Computed values

Task: estimate the r²SCAN+D3(BJ)-ATM result for CsK2TlF4 (space group Cm).
Answer: hole effective mass (harmonic mean over directions) 0.846 m_e, highest Γ-point phonon frequency of the simulation cell 243.2 cm⁻¹ and enthalpy of mixing ΔH_mix from the R3m end members Cs3TlF4 and K3TlF4 40.54 meV per atom

Task: estimate the mBJ result for RbMg4PAs2 (space group P4/mmm, #123).
Answer: hole effective mass (harmonic mean over directions) 0.875 m_e

Q: What does r²SCAN give for Na2YBiTe4 (space group P2/m)?
A: The hole effective mass (harmonic mean over directions) is 0.389 m_e and the highest Γ-point phonon frequency of the simulation cell is 173.0 cm⁻¹.

Q: What does vdW-DF2 give for TaGaOCl4 (space group C2)?
A: The hole effective mass (harmonic mean over directions) is 0.878 m_e.

Q: What does r²SCAN+D3(BJ) give for Mg2In2Se5 (space group P-3m1, #164)?
A: The hole effective mass (harmonic mean over directions) is 0.637 m_e.

Q: What does AK13 give for Cs4Au2SbAs (space group Amm2, #38) (remark: doubtful)?
A: The hole effective mass (harmonic mean over directions) is 1.926 m_e.

Q: What does HSE06 give for LiCaYF6 (space group P3, #143) (remark: doubtful)?
A: The hole effective mass (harmonic mean over directions) is 1.825 m_e.

Q: What does MVS give for RaSnCl5F (space group Cm, #8) (remark: doubtful)?
A: The hole effective mass (harmonic mean over directions) is 1.985 m_e.

Q: What does GGA-PBEsol give for PdTl2Br6 (space group Fm-3m, #225) (remark: doubtful: the gap is so narrow that the bands may be inverted)?
A: The hole effective mass (harmonic mean over directions) is 1.035 m_e.

Q: What does GGA-PBEsol give for K2AlInTe4 (space group I-42m, #121)?
A: The hole effective mass (harmonic mean over directions) is 0.597 m_e, the arithmetic mean of the Voigt and Reuss shear moduli is 12.25 GPa, the Young's modulus E in the Hill approximation is 30.51 GPa, the elastic stiffness coefficient c11 is 32.82 GPa and the elastic stiffness coefficient c12 is 12.62 GPa.

Task: estimate the r²SCAN result for Li2GeI4 (space group C2/m, #12).
Answer: hole effective mass (harmonic mean over directions) 0.673 m_e

Q: What does optB88-vdW give for Mg2HgZnS4 (space group P-4m2, #115)?
A: The hole effective mass (harmonic mean over directions) is 0.521 m_e.